Calculated properties

| formula | symmetry | case | method | remark | result |
|---|---|---|---|---|---|
| Fe2AlGe | Fmm2 | alternating spin-up and spin-down (001) planes | PBEsol | - | density 7.701 g/cm^3; average nearest-neighbor distance ⟨dNN⟩ 2.426 Å |
| B7NP6 | I-4m2 | - | r²SCAN | - | volume 10.8 Å³/atom |
| Ce2HfN2S2 | I4/mmm | - | TASK | - | magnetization M 0.29 μ_B/atom |
| Cd4ZnSeTe4 | I-4m2 | - | r²SCAN | - | volume 32.5 Å³/atom |
| Mg2AlBiO6 | R3 | -0.8% biaxial strain in the (0001) plane | HSEsol | - | calculated band gap Eg 3.24 eV |
| ScPb2TaO6 | P4/mmm | - | LDA | doubtful: it includes the strain energy of another functional's geometry | E_f -2.63 eV atom⁻¹ |
| HfIrAg | Cmcm | on the lattice of HfIrCu | r²SCAN | - | N(E) within ~0.2 eV of EF 0.376 states/eV per atom; isotropic shear modulus μ (Hill approximation) 81.29 GPa; Young's modulus E in the Hill approximation 221.2 GPa; Poisson's ratio from the Hill-averaged bulk and shear moduli 0.360; isotropic aggregate VP 4.752 km/s; shear sound speed (polycrystalline) 2.220 km/s |
| C2H4O2SSe | Pc | at 1.5 GPa | rVV10 | - | effective mass of electrons 0.91 m₀ |